First-principles data

compound & space group & method & Debye temperature Θ$_D$ from the average sound velocity [K] \\
\hline
In2GaBAs4 & Pmm2 & PBEsol & 300.0 \\
Na$_2$SnGeBr$_6$ & No. 146 & PBEsol & 124.7 \\
Nb5Pb & Cmmm & PBEsol & 295.9 \\
MgCd6O7 & Imm2 & MACE-MPA-0 (machine-learned potential) & 249.5 \\
Ir$_2$GaAl & No. 123 & BEEF-vdW & 277.3 \\
Ag$_2$MgGeTe$_4$ & No. 82 & r²SCAN & 169.9 \\
RuIn$_2$ & No. 70 & PBEsol & 293.8 \\
V$_4$Pd & No. 69 & PBEsol & 364.9 \\